Simulation summary

- rutile MgF2 (P42/mnm), interstitial F: r²SCAN with HSE06 band edges ZPL of the conduction-band-to-defect transition (initial charge state 0) 6.28 eV, Franck–Condon shift for electron capture at charge 0 2.56 eV, Eem (radiative e⁻ capture, initial charge 0) 3.72 eV, full width at half maximum of the emission band at 300 K for electron capture at charge 0 1.04 eV
- alpha-vanadium pentoxide, missing O atom (Va_O), site 4e at 0.25 0.1 0.49: HSE06 hybrid DFT (remark: further charges may be stable) no-phonon line energy for hole trapping by the defect in charge state +1 1.83 eV, lattice reorganization energy λ (h⁺ capture, initial q = +1) 0.76 eV, mean phonon energy Eph for capture of a hole by the +1 charge state 96 meV, lower bound to the Huang-Rhys S factor for hole capture at a centre in charge state +1 7.9, classical activation barrier to radiationless hole capture at a centre of charge +1 0.37 eV, vertical emission energy for radiative hole capture by the +1 state 1.07 eV